r²SCAN predicts that Al1 La2 Na1 S5 (Cmc21, no. 36) has a sodium electric field gradient (V_zz) of -0.142 ×10²¹ V/m², a sodium electric field gradient (EFG) asymmetry parameter of 0.20, an unsigned quadrupole coupling constant (QCC) of Na of 0.357 MHz, a position of the highest-frequency peak in the sodium NQR spectrum of 0.180 MHz, an aluminum electric field gradient (V_zz) of 0.42 ×10²¹ V/m² and an aluminum electric field gradient (EFG) asymmetry parameter of 0.09.

r²SCAN predicts that P1 Rh1 Sc1 (Pnma, no. 62) has a scandium electric field gradient (V_zz) of -1.74 ×10²¹ V/m², a scandium electric field gradient (EFG) asymmetry parameter of 0.63, an unsigned quadrupole coupling constant (QCC) of Sc of 9.25 MHz, a position of the highest-frequency peak in the scandium NQR spectrum of 1.90 MHz, a rhodium electric field gradient (V_zz) of 4.59 ×10²¹ V/m² and a rhodium electric field gradient (EFG) asymmetry parameter of 0.54.